Pt4SiP in R-3m, no. 166 by r2SCAN => calculated E_g 0.0 eV
ordered In0.5Ga0.5As in Cm, no. 8, (001) in-plane biaxial strain of +1.5% by PBEsol => calculated E_g 0.0 eV; vs observed: In0.5Ga0.5As (alloy): band gap 0.8 eV (polycrystal, 100 K, direct, n = 5e16 to 2.5e18 cm-3, photoconductivity)
NbIr2 in I4/mmm, no. 139 by MACE-MPA-0 (machine-learned potential) => ΔE_f -0.2 eV atom⁻¹
trigonal LiNbO3 by BLYP => calculated E_g 3.5 eV; vs observed: band gap 4.19 eV (ultraviolet reflectivity)